Simulation summary

| crystal | system | method | remark | result |
|---|---|---|---|---|
| bare W(110) | reaction Mo(cht)(CO)3 → C10H7MoO3* + H* (by C-H scission; Mo(cht)(CO)3 = tricarbonyl(cycloheptatriene)molybdenum) at a full inhibitor layer of (dimethylamino)trimethylsilane (bound by SiMe3(NMe2) → SiC5H14N* + ½ H2; 2.0 per nm²), less one molecule per cell,, 1.48 nm² cell | r2SCAN+rVV10 | not checked against measurements; an unconfirmed saddle; other bonds change too | transition-state energy (relative to the separated reactants) -5.27 eV; activation barrier (from the adsorbed state) 0.63 eV; shift of the transition-state energy by the inhibitor (inhibited less uninhibited surface, each at its best site) 0.85 eV |
| amorphous SiO2 with 4.1 OH per nm² | reaction O-H* + TiCl4 → O-TiCl3* + HCl at a full inhibitor layer of bis(dimethylamino)dimethylsilane (bound by SiMe2(NMe2)2 + H* → SiC4H12N* + C2H7N; 2.1 per nm²), 1.45 nm² cell | r2SCAN+rVV10 | not checked against measurements; one patch of a glass that a learned potential made; the slab has a lower form | transition-state energy (relative to the separated reactants) -0.11 eV; activation barrier (from the adsorbed state) 0.57 eV; reaction energy (from the separated reactants to the adsorbed products) -0.31 eV; reaction energy (from the separated reactants to the separated products) -0.17 eV |
| amorphous organosilicate dielectric (SiCOH) containing one -CH3 group per silicon atom (simulated as Si₂₂C₂₂O₃₃H₆₆) | reaction Si-O + HF → Si-F + H-O of one molecule with one Si-O bond, at one 1.64 Å bond picked for a low transition state, with the attacked Si bonded to 2 O and 2 C, and the leaving O to 2 Si at an angle of 137° to the bond | PBE0-D3(BJ) on r2SCAN+rVV10 geometries | barely checked against measurements; the glass is a bond-switching model; probably about 0.2 eV too low, to judge by coupled cluster on molecules; the highest of 2 saddles | transition-state energy (relative to the free gas and the empty glass) 0.73 eV; activation barrier (from the molecule's lowest state beside the bond) 1.15 eV |
| amorphous Al₂O₃ with 7.2 OH/nm² | reaction [C5H7O2]* + Mo(PhEt)2 → [C5H7O2]Mo(PhEt)* + PhEt (Mo(PhEt)2 = bis(ethylbenzene)molybdenum) at a full inhibitor layer of acetylacetone (enol) (bound by Hacac + OH* → C5H7O2* + H2O; 3.6 per nm²), less one molecule per cell,, 1.11 nm² cell | HSE06-D3(BJ)//r2SCAN+rVV10 | not checked against measurements; a lower path may exist; from a constrained structure, not a true saddle; one patch of a glass that a learned potential made; the slab has a lower form | transition-state energy (relative to the separated reactants) 2.53 eV |
| amorphous HfO₂ with 6.7 OH/nm² | reaction C4H10O3P* + H2O → BuPO3H2 + OH* at a full inhibitor layer of butylphosphonic acid (bound by BuPO3H2 + OH* → PC4H10O3* + H2O; 3.3 per nm²), 1.19 nm² cell | HSE06-D3(BJ)//r2SCAN+rVV10 | r2SCAN+rVV10 missed its lab check on layers' densities and losses; one patch of a glass that a learned potential made; the saddle may be that of another motion | transition-state energy (relative to the separated reactants) 0.20 eV |
| clean (0001) surface of ruthenium | reaction AlMe3 → AlMe2* + Me* (AlMe3 = trimethylaluminium) at a full inhibitor layer of butanethiol (bound by BuSH → C4H9S* + ½ H2; 5.7 per nm²), less one molecule per cell,, 1.57 nm² cell | rev-vdW-DF2//r2SCAN+rVV10 | not checked against measurements; the top may be a constrained point on the way into the layer | transition-state energy (relative to the separated reactants) -0.26 eV |
| amorphous Si₃N₄ with 4.3 NH₂ and 4.3 NH per 100 Å² of surface | reaction N-H* + Ru(acac)3 → N-Ru(acac)2* + Hacac (Ru(acac)3 = tris(acetylacetonato)ruthenium) at a full inhibitor layer of acetic acid (bound by AcOH + NH2* → C2H3O2* + NH3; 4.3 per nm²), less one molecule per cell,, 1.16 nm² cell | HSE06-D3(BJ)//r2SCAN+rVV10 | not checked against measurements; from a constrained structure, not a true saddle; its edge-sharing tetrahedra may be unusually reactive; one patch of a glass that a learned potential made; the slab has a lower form | transition-state energy (relative to the separated reactants) 1.63 eV; activation barrier (from the adsorbed state) 2.86 eV; shift of the transition-state energy by the inhibitor (inhibited less uninhibited surface, each at its best site) 1.29 eV |
| amorphous TiO₂ with 4.1 OH/nm² | reaction [C4H12NSi]* + Ru(tmm)(CO)3 → [C4H12NSi]Ru(tmm)(CO)2* + CO (Ru(tmm)(CO)3 = tricarbonyl(trimethylenemethane)ruthenium) at a full inhibitor layer of bis(dimethylamino)dimethylsilane (bound by SiMe2(NMe2)2 + H* → SiC4H12N* + C2H7N; 2.0 per nm²), 1.46 nm² cell | HSE06-D3(BJ)//r2SCAN+rVV10 | not checked against measurements; an unconfirmed saddle; one patch of a glass that a learned potential made | transition-state energy (relative to the separated reactants) 1.33 eV; activation barrier (from the adsorbed state) 2.00 eV |
| bare Cu(111) | reaction RuO4 → RuO3* + O* at a full inhibitor layer of ethanol (bound by EtOH → C2H5O* + ½ H2; 4.7 per nm²), less one molecule per cell,, 1.48 nm² cell | r2SCAN+rVV10 | not checked against measurements; an unconfirmed saddle; the inhibitors move aside, over an unknown barrier | transition-state energy (relative to the separated reactants) -3.21 eV; activation barrier (from the adsorbed state) 0.57 eV; shift of the transition-state energy by the inhibitor (inhibited less uninhibited surface, each at its best site) -0.40 eV |
| NiSi(010) (bare, space group Pnma, shortest axis b) | reaction Ru(tmm)(CO)3 → Ru(tmm)(CO)2* + CO* (Ru(tmm)(CO)3 = tricarbonyl(trimethylenemethane)ruthenium) at a full inhibitor layer of aniline (bound by aniline → C6H6N* + H*; 2.7 per nm²), less one molecule per cell,, 1.13 nm² cell | r2SCAN+rVV10 | not checked against measurements; other bonds change too; the slab has a lower form; the top may be a constrained point on the way into the layer | transition-state energy (relative to the separated reactants) -0.02 eV; shift of the transition-state energy by the inhibitor (inhibited less uninhibited surface, each at its best site) 1.46 eV |
| amorphous Ta2O5 with 4.7 OH per nm² | reaction O-H* + Ru(tmm)(CO)3 → O-Ru(CO)3(tmm·H)* (Ru(tmm)(CO)3 = tricarbonyl(trimethylenemethane)ruthenium) at a full inhibitor layer of butanethiol (bound by BuSH + OH* → C4H9S* + H2O; 3.1 per nm²), 1.27 nm² cell | HSE06-D3(BJ)//r2SCAN+rVV10 | not checked against measurements; one patch of a glass that a learned potential made; the slab has a lower form | transition-state energy (relative to the separated reactants) 0.99 eV; activation barrier (from the adsorbed state) 1.67 eV; shift of the transition-state energy by the inhibitor (inhibited less uninhibited surface, each at its best site) 0.85 eV; reaction energy (from the separated reactants to the adsorbed products) -0.54 eV |
| clean TiN(100) | reaction MoF6 → MoF6* (between the inhibitors) at a full inhibitor layer of butanethiol (bound by BuSH → C4H9S* + ½ H2; 5.6 per nm²), less one molecule per cell,, 1.78 nm² cell | optB88-vdW//r2SCAN+rVV10 | not checked against measurements; the inhibitors move aside, over an unknown barrier; the reference layer relaxed to a lower form; the top may be a constrained point on the way into the layer | transition-state energy (relative to the separated reactants) -0.96 eV |
| clean (110) surface of molybdenum | reaction MoCl5 → MoCl4* + Cl* at a full inhibitor layer of 1-octanethiol (bound by OctSH → C8H17S* + ½ H2; 5.9 per nm²), less one molecule per cell,, 1.54 nm² cell | r2SCAN+rVV10 | not checked against measurements; the inhibitors move aside, over an unknown barrier; the reference layer relaxed to a lower form; the top may be a constrained point on the way into the layer | transition-state energy (relative to the separated reactants) -0.54 eV |
| Cu2O(100) with 5.6 bridging OH per nm² (a model of copper's native oxide) | reaction [C2H3O2]* + Ru(tmm)(CO)3 → [C2H3O2]Ru(tmm)(CO)2* + CO (Ru(tmm)(CO)3 = tricarbonyl(trimethylenemethane)ruthenium) at a full inhibitor layer of acetic acid (bound by AcOH + OH* → C2H3O2* + H2O; 5.6 per nm²), 1.43 nm² cell | optB88-vdW//r2SCAN+rVV10 | not checked against measurements; an unconfirmed saddle | transition-state energy (relative to the separated reactants) 1.26 eV; activation barrier (from the adsorbed state) 1.83 eV |
| non-crystalline SiCN hydrogenated to 39 at.% H (cell formula Si₃₆N₂₂C₂₈H₅₄) | reaction Si-C + H2 → Si-H + H-C of one molecule with one Si-C bond, at one 1.92 Å bond picked as typical, with the attacked Si bonded to 2 N and 2 C, and the leaving C to 4 Si at angles of 98°, 106° and 108° to the bond | PBE0-D3(BJ) on r2SCAN+rVV10 geometries | barely checked against measurements; the glass is a bond-switching model; other bonds change too; probably about 0.2 eV too low, to judge by coupled cluster on molecules | transition-state energy (relative to the free gas and the empty glass) 3.36 eV; activation barrier (from the molecule's lowest state beside the bond) 3.49 eV |
| amorphous MoO₃ with 4.1 OH/nm² (model of the native oxide on Mo) | reaction O-H* + MoO2Cl2 → O-MoO2Cl* + HCl at a full inhibitor layer of aniline (bound by aniline + OH* → C6H6N* + H2O; 2.7 per nm²), less one molecule per cell,, 1.46 nm² cell | optB88-vdW//r2SCAN+rVV10 | not checked against measurements; from a constrained structure, not a true saddle; one patch of a glass that a learned potential made | transition-state energy (relative to the separated reactants) -0.20 eV; shift of the transition-state energy by the inhibitor (inhibited less uninhibited surface, each at its best site) -0.20 eV |